{"formula": "Ca2Pd4Ga3Sb", "sg": "P-4m2", "case": "neutral point defect v_Ga (4-fold site), pure-element reservoirs, 30-atom supercell", "xc": "r2SCAN+SOC", "remark": "doubtful: it includes the strain energy of another functional's geometry", "formation energy [eV]": 0.70}
{"formula": "In3Ga3PAs5", "sg": "Pm", "case": "neutral point defect v_As (site 2 of 5), pure-element reservoirs, 24-atom supercell", "xc": "MS2", "remark": "doubtful: it includes the strain energy of another functional's geometry", "formation energy [eV]": 3.10}
{"formula": "BeH2", "sg": "I-42d", "case": "neutral point defect O_i, pure-element reservoirs, 48-atom supercell", "xc": "PBEsol+D3(BJ)", "remark": "doubtful: it includes the strain energy of another functional's geometry", "formation energy [eV]": -4.07}
{"formula": "Rb2CrH5", "sg": "P4/mmm", "case": "neutral point defect v_Rb, pure-element reservoirs, 32-atom supercell", "xc": "HSE06", "remark": "not the ground state; doubtful: it includes the strain energy of another functional's geometry", "formation energy [eV]": 4.23}
{"formula": "K3NaZn2Sn2", "sg": "Pm", "case": "neutral point defect v_Na, pure-element reservoirs, 32-atom supercell", "xc": "PBEsol", "formation energy [eV]": 0.95}
{"formula": "ScHfCu", "sg": "I4mm", "case": "neutral point defect Hf_i, pure-element reservoirs, 27-atom supercell", "xc": "r²SCAN", "formation energy [eV]": 2.51}
{"formula": "La5PSe4", "sg": "I4/mmm", "case": "neutral point defect v_La (next to 1 P and 5 Se), pure-element reservoirs, 30-atom supercell", "xc": "r²SCAN", "formation energy [eV]": 2.69}
{"formula": "ordered In2.5Ga0.5S4", "sg": "I-4", "case": "neutral point defect v_S (next to 1 Ga and 3 In), pure-element reservoirs, 28-atom supercell", "xc": "HSE06", "remark": "doubtful: it includes the strain energy of another functional's geometry", "formation energy [eV]": 1.29}
{"formula": "Mg3Cd3Zn2O8", "sg": "C2/m", "case": "neutral point defect v_O (site 3 of 4), pure-element reservoirs, 32-atom supercell", "xc": "r²SCAN", "formation energy [eV]": 4.16}
{"formula": "BrCl", "sg": "Cmcm", "case": "neutral point defect Cl_Br, 32-site supercell, μ_Br at the Br-rich limit", "xc": "PET-OMat-S+D3(BJ) (machine-learned potential)", "formation energy [eV]": 1.09}
{"formula": "Pb6Cd2SeTe7", "sg": "Pm", "case": "neutral Cd-on-Pb antisite (site 6 of 6), 32-atom cell, from the pure elements", "xc": "r2SCAN+SOC", "remark": "doubtful: it includes the strain energy of another functional's geometry", "formation energy [eV]": 0.05}
{"formula": "W3MoSSe7", "sg": "Pm", "case": "neutral point defect v_Se (site 3 of 7), pure-element reservoirs, 24-atom supercell", "xc": "r2SCAN+SOC", "remark": "doubtful: it includes the strain energy of another functional's geometry", "formation energy [eV]": 2.97}
{"formula": "Cd2Zn3S2Se3", "sg": "Cm", "case": "neutral point defect S_Se (next to 4 Zn), pure-element reservoirs, 30-atom supercell", "xc": "OFR2", "remark": "doubtful: it includes the strain energy of another functional's geometry", "formation energy [eV]": -0.17}
{"formula": "AsOF", "sg": "P2_1", "case": "neutral point defect v_As, pure-element reservoirs, 36-atom supercell", "xc": "r2SCAN+D3(BJ)", "remark": "doubtful: it includes the strain energy of another functional's geometry", "formation energy [eV]": 5.86}
{"formula": "HfTiSi2O8", "sg": "C222", "case": "neutral point defect v_Hf, pure-element reservoirs, 48-atom supercell", "xc": "PBEsol", "formation energy [eV]": 14.80}
{"formula": "Mo2CoAl9", "sg": "P1", "case": "neutral Al vacancy (site 2 of 5), 36-atom cell, from the pure elements", "xc": "r²SCAN", "formation energy [eV]": 1.93}